With HSE06, we obtain for Hf5TiRh8In2 in P2/m (-1.2% equibiaxial strain in (100)) a theoretical energy band gap of 0.00 eV.

With HSE06, we obtain for Ti3FeTe6 in R-3 a formation energy per atom of -0.57 eV/atom.

Calculations on Ga5Al3TeSe7 in P3m1 (at a pressure of 1.5 GPa) with HSE06+D3 yield a theoretical direct gap Eg,dir of 1.473 eV and a directional harmonic mean hole mass ⟨1/mh*⟩⁻¹ of 0.273 m_e.

With PBEsol, we obtain for WMoSi4C6 in P3m1 a formation energy per atom of 0.12 eV/atom.

Calculations on Mo3Co3Cu in R3m with N12 (remark: doubtful: it includes the strain energy of another functional's geometry) yield a formation energy per atom of 0.26 eV/atom.

With r2SCAN+SOC, we obtain for LuPt2Al2 in P4/nmm a theoretical energy band gap of 0.00 eV.

With PET-MAD-S 1.6 (machine-learned potential), we obtain for BaZrAs2 in P63/mmc (-1% equibiaxial strain in (10-10)) a cell volume per atom of 26.5 Å³ per atom.

Calculations on Ag3AsSe4 in P-43m with SG4 yield a cell volume per atom of 25.3 Å³ per atom.

Calculations on Sc5Rh4Pd in P4/mmm with PBEsol+DMFT yield a highest long-lived on-site d-electron moment in the paramagnetic (PM) phase of 0.034 Bohr magnetons, a largest instantaneous d-electron local moment of 1.175 Bohr magnetons and a quasiparticle mass enhancement of 1.043.

Calculations on SrSbVO5 in P-1 (-2% equibiaxial strain in (100)) with r2SCAN (remark: doubtful) yield a me* of 2.53 m_e.

Calculations on CrMnRh4Al2 in P4/mmm with r2SCAN yield a formation energy per atom of -0.76 eV/atom.

With vdW-DF-C09, we obtain for LaSeCl in Pmmn (using the YSeCl cell parameters) (remark: doubtful) a directional harmonic mean hole mass ⟨1/mh*⟩⁻¹ of 0.576 m_e.